Relaxed structures from a DFT study of O3 adsorbed on hydroxylated α-Al2O3(1-102), with 4.1 terminal OH and 4.1 bridging OH per nm²

They can include metastable forms and reference structures, such as a clean host or a free molecule. Learned potentials proposed many of the starting structures, and made any amorphous part.

A slab (Al60H20O103), relaxed in r2SCAN+rVV10 with the first 65 atoms held:
183
Lattice="10.7983 0 0 0.6738 11.2722 0 0 0 30" pbc="T T F"
H 9.309 0.597 5
H 5.128 2.852 5.002
H 0.938 5.106 5
H 7.551 7.364 5.001
H 3.372 9.616 5.002
O 9.184 0.006 5.743
O 5 2.26 5.744
O 0.815 4.515 5.743
O 7.428 6.771 5.744
O 3.245 9.024 5.744
H 6.199 1.309 6.363
H 2.016 3.564 6.362
H 8.631 5.818 6.363
H 4.444 8.073 6.362
H 11.059 10.328 6.363
O 6.59 0.655 7.027
O 2.405 2.909 7.026
O 9.019 5.164 7.027
O 4.834 7.418 7.027
O 0.65 9.673 7.026
O 1.938 0.255 7.116
O 8.552 2.51 7.116
O 4.368 4.764 7.116
O 10.981 7.018 7.116
O 6.796 9.273 7.116
Al 8.48 0.653 7.254
Al 4.296 2.907 7.255
Al 10.91 5.162 7.255
Al 6.725 7.416 7.255
Al 2.541 9.671 7.255
Al 1.013 1.689 7.575
Al 7.627 3.944 7.575
Al 3.443 6.198 7.575
Al 10.056 8.452 7.575
Al 5.872 10.707 7.576
O 10.252 0.896 8.113
O 4.387 1.123 8.067
O 6.068 3.151 8.114
O 0.202 3.378 8.067
O 1.883 5.405 8.114
O 6.816 5.633 8.067
O 8.497 7.659 8.114
O 2.631 7.887 8.067
O 4.312 9.914 8.114
O 9.245 10.141 8.067
Al 2.867 0.288 8.807
Al 9.481 2.543 8.807
Al 5.297 4.797 8.807
Al 1.112 7.052 8.807
Al 7.726 9.306 8.807
Al 6.195 1.466 8.877
Al 2.01 3.721 8.877
Al 8.624 5.976 8.878
Al 4.439 8.23 8.877
Al 11.053 10.484 8.877
O 7.992 1.322 9.22
O 1.819 1.793 9.235
O 3.807 3.576 9.22
O 8.433 4.047 9.235
O 10.421 5.831 9.22
O 4.249 6.301 9.235
O 6.236 8.085 9.22
O 10.862 8.556 9.235
O 2.051 10.34 9.22
O 6.678 10.811 9.236
O 10.096 2.153 10.536
O 5.911 4.409 10.536
O 1.725 6.665 10.537
O 8.338 8.917 10.54
O 4.158 11.171 10.537
O 5.493 1.72 10.558
O 1.308 3.978 10.556
O 7.921 6.232 10.559
O 3.737 8.485 10.557
O 10.35 10.737 10.557
Al 8.586 0.921 10.901
Al 1.106 2.058 10.93
Al 4.405 3.178 10.9
Al 7.72 4.313 10.93
Al 11.015 5.434 10.9
Al 3.534 6.571 10.928
Al 6.835 7.693 10.904
Al 10.143 8.825 10.929
Al 2.648 9.942 10.901
Al 5.968 11.075 10.933
O 7.099 0.09 11.634
O 1.232 0.347 11.612
O 2.914 2.348 11.627
O 7.844 2.6 11.608
O 9.526 4.603 11.63
O 3.661 4.859 11.607
O 5.342 6.859 11.63
O 10.273 7.113 11.613
O 1.156 9.114 11.633
O 6.093 9.366 11.621
Al 3.046 0.636 12.308
Al 6.353 1.769 12.342
Al 9.652 2.888 12.305
Al 2.171 4.028 12.333
Al 5.468 5.147 12.306
Al 8.78 6.283 12.342
Al 1.28 7.402 12.31
Al 4.602 8.534 12.343
Al 7.894 9.656 12.335
Al 11.215 10.787 12.342
O 4.853 0.535 12.708
O 9.451 0.971 12.679
O 0.663 2.799 12.699
O 5.265 3.229 12.679
O 7.276 5.05 12.701
O 1.08 5.486 12.681
O 3.089 7.306 12.704
O 7.697 7.74 12.694
O 9.706 9.56 12.708
O 3.51 9.991 12.681
O 2.327 0.905 13.998
O 6.952 1.376 14.018
O 8.934 3.154 13.995
O 2.764 3.634 14.015
O 4.75 5.412 13.999
O 9.381 5.882 14.024
O 0.56 7.672 14.009
O 5.194 8.141 14.024
O 7.213 9.912 14.049
O 1.014 10.395 14.033
Al 5.486 0.132 14.447
Al 8.738 1.219 14.355
Al 1.284 2.411 14.424
Al 4.56 3.484 14.358
Al 7.882 4.649 14.427
Al 0.378 5.735 14.357
Al 3.705 6.911 14.428
Al 7.001 8.018 14.384
Al 10.292 9.172 14.436
Al 2.817 10.25 14.359
O 10.559 1.581 15.149
O 4.687 1.806 15.12
O 0.506 4.057 15.125
O 7.115 6.307 15.118
O 2.926 8.563 15.123
O 9.563 10.824 15.135
O 6.366 3.827 15.169
O 2.179 6.081 15.17
O 8.808 8.315 15.212
O 4.615 10.586 15.17
Al 9.748 3.253 15.648
Al 3.139 1.009 15.655
Al 5.557 5.517 15.659
Al 1.377 7.758 15.657
Al 8.021 10.024 15.825
Al 11.34 11.094 15.949
Al 6.447 2.046 15.983
Al 2.276 4.295 15.986
Al 8.883 6.526 15.964
Al 4.687 8.803 15.977
O 6.365 0.205 16.123
O 2.205 2.44 16.117
O 8.818 4.678 16.11
O 4.62 6.944 16.119
O 11.264 9.216 16.129
O 8.348 2.041 16.206
O 4.164 4.297 16.21
O 10.777 6.559 16.23
O 6.562 8.784 16.221
O 2.421 11.062 16.204
H 8.725 1.412 16.885
H 4.556 3.645 16.875
H 0.371 5.898 16.886
H 6.887 8.127 16.892
H 2.806 10.405 16.872
O 10.031 0.494 17.481
O 5.758 2.706 17.497
O 1.573 4.945 17.496
O 8.132 7.037 17.519
O 3.978 9.446 17.49
O 8.686 9.96 17.666
O 9.579 9.002 17.92
H 5.633 2.11 18.237
H 1.459 4.361 18.246
H 8.045 6.355 18.188
H 3.855 8.857 18.235
H 10.141 0.099 18.345
O 10.139 9.126 19.014
